PBEsol run on rhombohedral Au5Sb (R32), point defect As_Sb, 1 of 4 replaced finished: lattice constant a = 5.139 Å, cell length c = 14.07 Å, mean dopant–neighbour distance over the 12 closest atoms = 2.908 Å, change in cell volume per atom = -1.354 %
r²SCAN run on rhombohedral Li5NCl2 (R-3m), point defect O_N, 1 of 4 replaced finished: lattice constant a = 3.619 Å
r²SCAN run on CaF2 (Pmc21) finished: lattice constant a = 3.475 Å, lattice parameter b = 4.138 Å, cell length c = 5.914 Å, crystal density = 3.049 g/cm^3, average nearest-neighbor distance ⟨dNN⟩ = 2.266 Å, smallest interatomic separation = 2.206 Å; vs experimental value: CaF2 (CaF2 type, Fm-3m): density = 3.18 g/cm³
PBEsol run on ordered In0.75Ga0.25Se, 2D slab finished: lattice constant a = 3.920 Å, lattice parameter b = 6.805 Å, average nearest-neighbor distance ⟨dNN⟩ = 2.569 Å, vertical height h between the lowest and highest atoms = 5.329 Å, average distance between Se and its 3 nearest neighbours = 2.596 Å